First-principles data

Calculations on a native yttrium interstitial (Yᵢ) in YOF (yttrium oxide fluoride) [Pnma] with r²SCAN with HSE06 band edges yield a transition level above valence band (+3/+2) of 4.05 eV, a transition level below conduction band (+3/+2) of 2.61 eV, a transition level above valence band (+2/+1) of 4.44 eV, a transition level below conduction band (+2/+1) of 2.21 eV, a transition level above valence band (+1/0) of 5.52 eV and a transition level below conduction band (+1/0) of 1.13 eV.
Calculations on IrNb₃S₈ [C2/c] with r²SCAN+rVV10 yield a computed layer band gap of 0.00 eV.
With r²SCAN with HSE06 band edges, we obtain for nitrogen on the oxygen site (N(O)) in Mg₆TiO₈ [Fm3̄m] (reduced coordinates (0.23, 0, 0), position 24e) an emission width at 300 K (electron capture at charge 0) of 0.72 eV.
With DFT (r2SCAN), we obtain for the (001) surface of Nb5Si3 [I4/mcm] (ending in half a plane of Si over 2 Nb) a tensile surface stress averaged over directions of 0.1 N/m.
With r²SCAN+U, we obtain for the (100) surface of NiGa2O4 [P4122] (ending in half a plane of O over half a plane of Ga2O2 and NiGa3O4, from the bulk band edges) an ionization potential of 7.2 eV.
With hybrid DFT (HSE06), we obtain for the (001) facet of MgCdSn₂P₄ [I4̄] (top layer a half-occupied layer of P, then CdSn, from the bulk band edges) an electron affinity of 4.1 eV.
With r²SCAN with HSE06 band edges, we obtain for lithium on the magnesium site (Li(Mg)) in Mg₂ZnS₃ [Cc] (4a site at x = 0, y = 0.08, z = 0, growth conditions giving the lowest defect formation energy) a formation energy with Fermi level in mid gap of 0.08 eV.
Calculations on a zinc monovacancy (V(Zn)) in ZnSnF₆ (zinc hexafluorostannate) [R3̄] (under the most favorable growth conditions for the defect) with r²SCAN with HSE06 band edges yield a formation energy with Fermi level at valence band top (charge 0) of 5.09 eV, a formation energy with Fermi level at valence band top (charge -1) of 5.40 eV and a formation energy with Fermi level at valence band top (charge -2) of 8.37 eV.
With hybrid DFT (HSE06), we obtain for the (110) facet of wurtz-stannite Cu₂MnSiSe₄ (top layer MnSe, then CuSe, from the bulk band edges) an ionization potential of 5.7 eV.
Calculations on the (010) surface of Pb5Zr2Ti3O15 [Pmm2] (ending in half a plane of PbO over ZrO2, PbO and TiO2) with DFT (r2SCAN) yield a computed gap at face of 2.42 eV.
Calculations on the (110) surface of Ho3GaO6 [Cmc21] (ending in O over Ho) with DFT (r2SCAN) yield an outer atoms move out from slab middle (O) of -0.20 Å.
With r²SCAN+U+rVV10, we obtain for the (010) facet of C₄H₆Mn₂O₆ [P2₁/c] (top layer H₂O, then O) a filled surface states above valence top of 0.18 eV and a tensile surface stress averaged over directions of -0.4 N/m.